LAK on r2SCAN geometries gives a Ga atom (bonded to 5 O; 2.32 Å from the defect) at interstitial H (charge -1; as a hydroxyl; nearest metals Ga at 2.3 Å, In at 2.4 Å, Zn at 2.7 Å, In at 2.7 Å and Zn at 2.8 Å) in a-In–Ga–Zn–O with cation ratio In:Ga:Zn = 2:1:2 (remark: such values missed their lab check; a learned potential made the glass; it may ionize in a larger cell; metals trap two of the electrons, and in HSE06 such forms are almost never as stable as charge +1) a C_Q(⁷¹Ga) of -41.5 MHz. ωB97M(2)//PBE0-D3(BJ) gives the gas-phase reaction Rh(hfac)(C2H4)2 + H2 → RhH(C2H4)2 + Hhfac (hfac: hexafluoroacetylacetonato) (remark: not checked against measurements; the saddle lies below the separated products; oxidative addition wasn't searched) a H_TS − ΣH(separated reactants) at 298 K, one step of 120.2 kJ/mol. r²SCAN predicts that an In atom (neighbours O at 2.07, 2.10, 2.17, 2.19 and 2.44 Å; nearest metal Ga at 3.13 Å; 2.13 Å from the defect) at an O vacancy (charge +1; the missing O was bonded to 1 In and 2 Ga; nearest metals Ga at 1.8 Å, In at 2.1 Å, Ga at 2.6 Å, Ga at 3.4 Å and Ga at 3.7 Å) in a-In–Ga–Zn–O with cation ratio In:Ga:Zn = 2:3:1 (remark: a learned potential made the glass; this form is never the stable one in HSE06) has a local s spin magnetization inside the PAW sphere of 0.053 electrons, an atomic p spin population (PAW sphere) of 0.037 electrons and a spin-up minus spin-down d occupation in the atom's PAW sphere of 0.008 electrons. RPBE//rev-vdW-DF2 gives the reaction CH3C(C)CH* + O* → CH3C(C)C* + OH* on Ru(0001) a ΔE‡ from the separately adsorbed reactants of 1.76 eV. LAK on r2SCAN geometries predicts that an O atom (bonded to 3 Ga; 1.78 Å from the defect) at interstitial H (charge +1; as a hydroxyl; nearest metals Ga at 2.4 Å, Ga at 2.6 Å, Ga at 2.6 Å, Ga at 2.8 Å and Ga at 3.4 Å) in Ga-Zn-O in the amorphous phase (Ga:Zn at. ratio 5:1) (remark: such values missed their lab check; a learned potential made the glass; includes a lasting rearrangement of the glass) has a ¹⁷O quadrupolar coupling constant C_Q of -3.65 MHz. rev-vdW-DF2 gives the band of the Hf-N stretch of N bonded to two C and Hf (mixed with the rock of CH3 bonded to N; 3 modes per cell) at the reacting site after the step O-H* + Hf(NEtMe)4 → O-Hf(NEtMe)3* + HNEtMe on Si(100)-(2×1), with one OH and one H on each dimer, and every OH on the same side of the row (1.2 nm² cell) (remark: the product may have lower forms) an intensity-weighted mean harmonic frequency of 541 1/cm. HSE06 on r2SCAN+rVV10 geometries gives a two-layer heterojunction with MoS2 above and polar α-In2Se3 below (√7×√7 on 2×2 cells, rotated by 19°, the polar layer strained to fit, the polar layer's dipole towards MoS2, which lies on its fourfold side) (remark: not checked against measurements) a calculated band gap E_g of 1.4 eV. r2SCAN + transition-state theory with r2SCAN vibrations predicts that interstitial Ru (Ru_i) in cubic RuSi [#221] (remark: this method missed its lab check on diffusion in compounds; a lower path may exist) has a log10 of the defect diffusion coefficient in cm²/s at 300 °C of -8.1. PBEsol + Boltzmann transport with a constant mean free path gives ThCr2Si2-type Rh2BaAs2 (r2SCAN structure) (remark: not checked against measurements) a transverse orbital magnetoresistance ratio averaged over three axes for field times mean free path of 100 T nm of 0.92 %, a transverse orbital magnetoresistance ratio averaged over three axes for field times mean free path of 1000 T nm of 31 %, a longitudinal orbital magnetoresistance Δρ/ρ at Bℓ = 100 T nm, averaged over three axes of 0.37 % and a longitudinal orbital magnetoresistance Δρ/ρ at Bℓ = 1000 T nm, averaged over three axes of 13 %. ωB97X-D3(BJ) gives gaseous PCl⁺ (doublet, cation of: phosphorus monochloride) a phosphorus–chlorine distance of 1.894 angstrom. r2SCAN+rVV10 gives the reaction H(g) → H(surface) on H-covered Ni(111) at a coverage of 1.6 H atoms/nm², starting from the clean surface (0.62 nm² cell) (remark: this method missed its lab check) a cumulative average reaction energy up to this coverage, starting from zero of -2.87 eV. r2SCAN with semicore states predicts that an In atom (bonded to 6 O at 2.06 to 2.32 Å) in a-In–Ga–Zn–O with cation ratio In:Ga:Zn = 3:1:2 (defect-free, quenched sample 7) (remark: such values missed their lab check, which had only other elements; a learned potential made the glass; the sign means little, as η is near 1) has a ¹¹⁵In C_Q of -235 MHz. LC-ωPBE-D3(BJ)/SMD//B3LYP-D4 gives Si(GeH3)2(OH)-H + H2O (aqueous Si-H cleavage, SiGe cluster model) (3 further explicit waters, in pure water, associative path) (remark: this method missed its lab check; in ωB97M-V/SMD it lies below a neighboring minimum, so is no barrier from that side) a ΔG(separated reactants → TS1) for Si-O formation with 2 H transfers at 25 °C of 88.3 kJ/mol. ωB97M(2)//PBE0-D3(BJ) predicts that the gas-phase reaction SBr → S + Br (remark: not checked against measurements) has a bond dissociation enthalpy at 298 K of 238.1 kJ/mol. r²SCAN predicts that an In atom (bonded to 6 O; 2.86 Å from the defect) at interstitial H (charge -1; as H on metal; nearest metals In at 2.1 Å, In at 2.2 Å, In at 2.2 Å, In at 2.9 Å and Zn at 2.9 Å) in a-In–Ga–Zn–O with cation ratio In:Ga:Zn = 5:1:6 (remark: not checked against measurements; a learned potential made the glass; usually not the lowest form at this charge; without the cell's charged background, about 0.2 eV higher per unit of positive charge; with the core hole its sign may differ) has an initial-state contribution to the In 1s binding energy shift from the average over In atoms in the defect-free film of 0.18 eV and a ΔE_B(In 1s, initial state) with respect to the same site in the defect-free cell of 0.01 eV. HSE06 on r2SCAN geometries gives an O atom (bonded to 3 In; to 4 In without the defect; 1.84 Å from the defect) at interstitial H (charge +1; as a hydroxyl; nearest metals In at 2.6 Å, In at 2.7 Å, In at 2.8 Å, In at 2.9 Å and In at 3.0 Å) in In-Ga-O in the amorphous phase (In:Ga at. ratio 3:1) (remark: such values missed their lab check; a learned potential made the glass; includes a lasting rearrangement of the glass) a ¹⁷O quadrupolar coupling constant C_Q of 4.59 MHz. r2SCAN-D4//ωB97X-D3(BJ) gives the gas-phase dissociative ionization e⁻ + C2F5COF → CF3CF2CO + F⁺ + 2 e⁻ (parent molecule: pentafluoropropionyl fluoride) an E_th (thermochemical, 0 K) of 22.54 eV. RPBE on r2SCAN+rVV10 geometries gives one Mn atom on free-standing monolayer 1H-WSe2 with one Se vacancy in the upper face (remark: the same calculation in r2SCAN+rVV10 missed its lab check) an E_b at the lowest-energy site, relative to the free atom (positive = bound) of 2.66 eV, a transition-state energy relative to the isolated atom, for passage through the sheet of 0.54 eV, an energy of the most strongly bound site measured from the adatom state on the pristine sheet of -2.75 eV and a transition-state energy for passing through the sheet, relative to an adatom on the pristine sheet of 0.45 eV. r2SCAN+rVV10 on r2SCAN geometries gives one excess Rh atom in hydrogenated a-SiCN at 39 at.% H (Fermi level at mid-gap) (remark: not checked against measurements; the glass is a bond-switching model; no lower charge was tried) a most stable charge state of -1 e. r2SCAN + T-matrix and Boltzmann transport predicts that Sn on P's site in zinc-blende AlP [F-43m] (charge -1, no free-carrier scattering, 1e20 defects/cm³) (remark: this method missed its lab check on dopants that give free carriers; the defect's scattering is probably a little low) has a relative decrease in lattice thermal conductivity κ_L at 300 K of 60 % and a defect contribution to the thermal resistivity at 300 K of 14 m K/kW. ωB97M-V//r2SCAN+rVV10 predicts that AlMe3 adsorbed on α-cristobalite SiO2(101) with 4.9 single silanols per nm² (coverage 0.61 per nm², intact) (remark: the same calculation in r2SCAN+rVV10 missed its lab check; counts from the monomer, though the vapour can be largely dimers) has an adsorption energy, negative when adsorption is favourable of -1.11 eV. GGA-PBEsol predicts that the band of the O-H stretch of weakly hydrogen-bonded OH bonded to Al (the lower in wavenumber of 2 such; 5 modes per cell) on AlN(0001), with OH on three in four of the top Al atoms and H2O on the rest (1.0 nm² cell) (remark: not checked against measurements; the slab has an unscreened polarization field) has a surface-normal component of the infrared intensity per cell of 31 km/mol. r2SCAN-D4//PBE0-D3(BJ) gives the gas-phase reaction Ge(NMe2)3(OiPr) → Ge(NMe2)3 + OiPr (remark: not checked against measurements) a bond dissociation enthalpy at 298 K of 342.0 kJ/mol. r2SCAN-D4//PBE0-D3(BJ) gives the gas-phase reaction WCl(OiPr)5 → W(OiPr)5 + Cl a bond dissociation enthalpy at 298 K of 372.4 kJ/mol. r2SCAN with spin–orbit coupling + Boltzmann transport with a constant mean free path predicts that hexagonal Al3Hf4 [#191] (r2SCAN structure) (remark: not checked against measurements) has a transverse orbital magnetoresistance ratio averaged over three axes for field times mean free path of 100 T nm of 2.2 %, a transverse orbital magnetoresistance ratio averaged over three axes for field times mean free path of 1000 T nm of 49 %, a longitudinal orbital magnetoresistance Δρ/ρ at Bℓ = 100 T nm, averaged over three axes of 0.59 % and a longitudinal orbital magnetoresistance Δρ/ρ at Bℓ = 1000 T nm, averaged over three axes of 19 %. HSE06 on r2SCAN+rVV10 geometries predicts that wurtzite-type Al0.67Sc0.33N with gallium substituted on 8.33% of the cation sites ((0001) film at +1% biaxial strain, one quasi-random Al28Sc16Ga4N48 cell, lowest unconstrained path found for polarization reversal in 48 formula units) (remark: not checked against measurements) has an energy barrier to polarisation reversal, ΔE_b of 57.0 meV per formula unit. LAK ΔSCF on r2SCAN geometries gives a Ga atom (with a share of the trapped electrons; neighbours O at 1.84, 1.88 and 1.92 Å; nearest metal In at 2.65 Å; 4.57 Å from the defect) at interstitial H (charge -1; as a hydroxyl; nearest metals Ga at 2.4 Å, Zn at 2.5 Å, Zn at 2.5 Å, Zn at 2.7 Å and Ga at 2.7 Å) in amorphous In-Ga-Zn oxide (In:Ga:Zn = 1:3:2) (remark: not checked against measurements; a learned potential made the glass; metals trap two of the electrons, and in HSE06 such forms are almost never as stable as charge +1; includes a lasting rearrangement of the glass; without the cell's charged background, about 0.2 eV higher per unit of positive charge) a ΔBE(Ga 2p) relative to the Ga mean in the defect-free film of -0.42 eV. ωB97M-V/C-PCM//B3LYP-D4 predicts that the aqueous cleavage of the Si-Si bond of SiH2(OH)-SiH2CH3 (a cluster model of carbon-doped silicon) by F⁻ (3 further explicit waters, etchant at 1 mol/L, associative path) (remark: this method missed its lab check) has an activation free energy at 25 °C (largest rise from the reactants or any earlier minimum) of 73.3 kJ/mol and a log10 k (Eyring, per bond, k in s⁻¹, 25 °C, 1 M etchant) of 0.0. B3LYP-D4/C-PCM predicts that the intermediate in the aqueous cleavage of the Si-Si bond of Si(SiH3)(OH)2-SiH3 (a cluster model of silicon) by HF with acetic acid (3 further explicit waters, etchant at 1 mol/L, its parts already together, associative path; at this point: adduct) has a Si(central)–Si(leaving) bond length of 2.355 angstrom, a Si-F bond length (entering group) of 1.834 angstrom and a new bond–leaving group bond angle of 85 °. r2SCAN+rVV10 predicts that Si2Cl6 on fluorinated α-Al2O3(0001) with 15.3 bridging F/nm² (coverage 0.73 per nm², intact) has a Bader net charge on the adsorbed molecule or its fragments of 0.03 e and a change in vacuum level on adsorption of 0.00 eV. ωB97M-V/SMD//B3LYP-D4 gives the wet-etch step in which HF and H3O⁺ in water jointly break the Sc-O bond of the Sc2O3 cluster model Sc(OH)F(H2O)-OSc(OH)2(H2O) (3 further explicit waters, etchant at 1 mol/L, its parts already together, a path on which the metal first binds the new group) (remark: this method missed its lab check; the metal has fewer neighbors than in many solids, so may react far more easily than its film; the metal may hold too few waters; ωB97M-V's barriers on metals are below measured ones; forms with a further bridge, which can be much lower, were left out) a ΔG‡ component at 25 °C from the electronic energy in vacuum of 93.5 kJ/mol, an implicit solvation term in ΔG‡ (25 °C) of -34.2 kJ/mol, a zero-point energy contribution to the Gibbs free energy of activation at 25 °C of -4.8 kJ/mol, a thermal enthalpy component of the free energy barrier at 25 °C of -1.0 kJ/mol and an entropy term (-TΔS) of the free energy barrier at 25 °C of -0.8 kJ/mol. rev-vdW-DF2 gives the (111) surface of monoclinic AlCu [#12] (outer planes as cut: Al2/Cu/AlCu/Cu at depths of 0.0/0.8/1.1/1.4 Å, axes: 12.1 × 4.1 × 6.9 Å) (remark: not checked against measurements) a specific surface energy (at mid-range chemical potentials) of 1.7 J/m², a specific surface energy (Al-poor limit) of 1.7 J/m² and a specific surface energy (Al-rich limit) of 1.7 J/m².